{"compound": "ZrWN2", "space_group": "P-3m1", "system": "3 + 3 superlattice", "method": "SevenNet-l3i5 (machine-learned potential)", "formation energy per atom [eV per atom]": -0.70}
{"compound": "CdMnO2", "space_group": "P3m1", "method": "HSE06", "remark": "not the ground state", "largest local spin magnetic moment μ_spin [μB]": 3.898}
{"compound": "ordered In₀.₅Ga₀.₅Se", "system": "two-dimensional (2D) nanosheet, bilayer, parallel stacking, Se over In", "method": "LDA", "remark": "doubtful", "EA [eV]": 5.12}
{"compound": "SnZr₂SiO₈", "space_group": "I-4m2, #119", "method": "r2SCAN", "remark": "doubtful", "directional harmonic mean hole mass ⟨1/m_h*⟩⁻¹ [m_0]": 3.483}
{"compound": "LiBiSn2O6", "space_group": "R3", "method": "r2SCAN", "effective mass of electrons [m_0]": 0.76}
{"compound": "NbSiC₂", "space_group": "P6₃mc, #186", "method": "PET-OMat-S (machine-learned potential)", "single-crystal elastic constant C44 [GPa]": 53.93, "maximum phonon frequency at Γ (simulation cell) [cm^-1]": 697.3}
{"compound": "TaS₂", "system": "two-dimensional (2D) nanosheet, bilayer, 180° twist, S on top of S", "method": "PBE+D3(BJ)", "vacuum work function [eV]": 5.92}
{"compound": "Ga₂InAlSb₄", "space_group": "Pm, #6", "system": "3/3 superlattice", "method": "PBEsol", "formation energy per atom [eV per atom]": -0.08}
{"compound": "PtSe₂", "system": "two-dimensional (2D) nanosheet, parallel-stacked bilayer with Se directly above non-interfacial Se", "method": "WC", "ionization potential [eV]": 4.81}
{"compound": "V₂Ni", "space_group": "Fm-3m, #225", "method": "PBE", "electronic density of states near the Fermi level (within about 0.4 eV) [states/eV per atom]": 1.716}
{"compound": "Bi₂Te₃", "system": "two-dimensional (2D) nanosheet, bilayer, parallel stacking, Te over Bi", "method": "PBE+D3(BJ)", "ionization potential [eV]": 5.01}
{"compound": "GaCBr", "system": "sheet, two layers, turned 180°, Br over Ga", "method": "PBE+D3(BJ)", "binding energy per unit area between the two layers [J/m2]": 0.287}
{"compound": "Zr₂S₂TeSe", "space_group": "P3m1, #156", "method": "optB88-vdW", "electronic density of states near the Fermi level (within about 0.4 eV) [states/eV per atom]": 0.184}
{"compound": "GaSe", "system": "two-dimensional (2D) nanosheet, bilayer, 180° twist, Se above a hollow site", "method": "HSE06", "ionization potential [eV]": 5.88}
{"compound": "WSTe", "space_group": "R3m", "method": "PBE+D3(BJ)", "mean atomic volume [Å³ per atom]": 20.3}
{"compound": "Hf₂N₂IBr", "system": "two-dimensional (2D) nanosheet, 180°-twisted bilayer, I-on-Hf stacking", "method": "PBE+D3(BJ)", "binding energy per unit area between the two layers [J/m2]": 0.328}
{"compound": "NiCoPt₂Fe₂Mn₂", "space_group": "Pm, #6", "system": "1/1 superlattice", "method": "MACE-MPA-0 (machine-learned potential)", "isotropic shear modulus μ (Hill approximation) [GPa]": 67.39, "VRH-averaged elastic modulus E [GPa]": 174.1, "Poisson's ratio (Hill)": 0.291, "aggregate compressional wave velocity V_P [km/s]": 4.433, "transverse sound velocity v_t of the polycrystalline aggregate [km/s]": 2.405, "Debye temperature Θ_D from the average sound velocity [K]": 339.8}
{"compound": "PdPtSi₂", "space_group": "Pmc2₁, #26", "method": "SCAN", "electronic density of states near the Fermi level (within about 0.4 eV) [states/eV per atom]": 0.247}
{"compound": "PdPtTe₂SeS", "space_group": "Pm, #6", "system": "1/1 superlattice", "method": "PBE+D3(BJ)", "calculated density [g/cm^3]": 8.874, "average nearest-neighbor distance ⟨d_NN⟩ [Å]": 2.544, "lattice parameter a [Å]": 4.812, "b lattice parameter [Å]": 3.875, "cell parameter along the c axis [Å]": 6.700, "conventional unit cell angle β [°]": 90.10}
{"compound": "NiPtFeMn", "space_group": "R3m, #160", "method": "LAK", "remark": "not the ground state", "DOS spin polarization near E_F [%]": -39.70, "largest local spin magnetic moment μ_spin [μB]": 3.650}
{"compound": "MoSeTe", "system": "two-dimensional (2D) nanosheet", "method": "HSE06@PBE", "remark": "doubtful", "EA [eV]": 3.78}
{"compound": "LaCoNiGe2", "space_group": "P4/mmm", "system": "2 + 2 superlattice", "method": "PET-OMat-S (machine-learned potential)", "formation energy per atom [eV per atom]": -0.64}
{"compound": "TiSe2", "system": "sheet, two layers, turned 180°, Se over a deeper Se", "method": "r2SCAN", "remark": "doubtful", "vacuum work function [eV]": 5.41}
{"compound": "Hg₂CdZnS₄", "space_group": "Pm, #6", "system": "1/1 superlattice", "method": "PET-MAD-S 1.6 (machine-learned potential)", "isotropic shear modulus μ (Hill approximation) [GPa]": 17.56, "VRH-averaged elastic modulus E [GPa]": 47.99, "maximum phonon frequency at Γ (simulation cell) [cm^-1]": 309.5}